compound	case	theory	remark	initial-state gallium 1s core-electron binding energy minus its mean value in the film without defects [eV]	initial-state gallium 1s core-electron binding energy minus that of the same atom without the defect [eV]
amorphous Ga-Zn-O with Ga:Zn = 2:1	Ga atom (bonded to 4 O; 3.73 Å from the defect) at an O vacancy holding two H (charge 0; as two H on metals; the missing O was bonded to 2 Ga and 2 Zn; nearest metals Ga at 2.2 Å, Ga at 2.4 Å, Zn at 2.5 Å, Zn at 2.6 Å and Ga at 3.6 Å)	r2SCAN	not checked against measurements; a learned potential made the glass; with the core hole its sign may differ	-0.03	-0.45